Computed values

Within CHGNet 0.3.0 (machine-learned potential), Hf$_4$C$_3$N [#221] ((001) in-plane biaxial strain of +2.4%, no out-of-plane cell relaxation) is found to have a ΔE vs. the undeformed cell of 25.42 meV per atom and a mean biaxial stress (tension positive) of 11.87 GPa.
Within GGA-PBEsol, ordered OsGe$_{0.25}$Si$_{0.75}$ [#146] (under biaxial strain of +1.5% in the (11$\bar{2}$0) plane) is found to have a ΔE vs. the undeformed cell of 7.722 meV per atom and a mean biaxial stress (tension positive) of 6.025 GPa.
Within PET-OMat-S (machine-learned potential), YNi$_2$Si$_2$ [#139] (-0.8% [100] uniaxial strain) is found to have a ΔE vs. the undeformed cell of 0.525 meV per atom and a uniaxial tensile stress (negative in compression) of -1.385 GPa.
Within GGA-PBEsol, Ba$_2$TiSnO$_6$ [#225] ((001) in-plane biaxial strain of +1.6%, no out-of-plane cell relaxation) is found to have a ΔE vs. the undeformed cell of 7.378 meV per atom and a mean biaxial stress (tension positive) of 5.735 GPa.